Ge [No. 227], Ge recoil, primary knock-on atom with 4 bonds to Ge, given 20.6 eV of kinetic energy along [-1 0.19 0], 47° from head-on with a bonded neighbor, aimed 1.5 Å wide of the Ge atom 4.5 Å ahead, one 144-atom simulation at 0 K | RPBE on r2SCAN geometries (remark: not checked against measurements) | stored defect energy after relaxation 4.58 eV
Al2O3, Al recoil, corundum lattice, 190-atom box at 0 K, 29.7 eV transferred to an atom with 6 bonds to O, knocking it away from a bond partner roughly 3° off their bond line, 14° from heading straight at a bonded atom, inclined 61° to the c-axis, O atom 1.9 Å ahead lying 0.5 Å off the initial line of flight, single simulation | RPBE on r2SCAN geometries (remark: not checked against measurements) | stored defect energy after relaxation 10.89 eV
Si3N4, N recoil, beta-Si3N4 lattice, 182 atoms, 0 K, site with 3 Si nearest neighbours and on no triad axis, knock-on direction ca. 3° off [11-20], at 60° to an outgoing bond vector, extrapolating to pass 1.4 Å from an N site after 2.5 Å, single run at recoil energy 24.8 eV | RPBE on r2SCAN geometries (remark: not checked against measurements) | stored defect energy after relaxation 9.51 eV
SiC [No. 186], C recoil, polytype 4H, site: one of the inequivalent positions, coordination: 4 Si, cell: 192 atoms at 0 K, recoil direction: [-0.03 -0.97 1 0.8], angle to bonded-neighbor direction: 57°, impact parameter: 1.6 Å to Si lying 4.1 Å ahead, recoil energy: 22.6 eV, one run | PBEsol on r2SCAN geometries (remark: not checked against measurements) | stored defect energy after relaxation 10.66 eV
C [No. 227], C recoil, primary knock-on atom with 4 bonds to C, given 46.9 eV of kinetic energy along [0.69 1 -0.38], 54° from head-on with a bonded neighbor, aimed 0.8 Å wide of the C atom 4.3 Å ahead, one 184-atom simulation at 0 K | PBEsol on r2SCAN geometries (remark: not checked against measurements; run without spin, though a magnetic state lies lower) | stored defect energy after relaxation 18.15 eV
SiGe [F-43m], recoiling Ge atom, bonded to 4 Si, 144-atom cell at 0 K, kicked along [0.17 -1 0.01], 48° from pointing at a bonded neighbour, on a line that passes 1.6 Å from the Si atom 4.3 Å ahead, one trajectory after a recoil of 18.8 eV | PBEsol on r2SCAN geometries (remark: not checked against measurements) | stored defect energy after relaxation 5.36 eV
HfO2, Hf recoil, monoclinic baddeleyite structure, axes a < b < c, β = 99°, bonded to 7 O, 192-atom cell at 0 K, kicked along [1 0.27 -0.19], 39° from pointing at a bonded neighbour, on a line that passes 0.9 Å from the O atom 4.3 Å ahead | r2SCAN molecular dynamics (remark: not checked against measurements) | stored energy of the relaxed damage for a recoil energy of 11.9 eV 2.84 eV
AlN [No. 186], N recoil, one trajectory in a 192-atom wurtzite supercell at 0 K, primary knock-on atom bound to 4 Al and given 74 eV of kinetic energy, impulse approx. 3° from [0001] and 69° from aiming at a bonded neighbour, launch line offset 0.2 Å from the Al atom 3.1 Å ahead | r2SCAN (remark: not checked against measurements) | stored defect energy after relaxation 9.61 eV
SiO2, O recoil, α-quartz structure, PKA coordinated by 2 Si, 180-atom supercell, T = 0 K, recoil direction ~3° from [000-1] and 45° from the direction to a bonded neighbor, impact parameter 1.2 Å to the Si atom 1.1 Å ahead, single trajectory at a PKA energy of 20.6 eV | r2SCAN (remark: not checked against measurements) | stored defect energy after relaxation 9.14 eV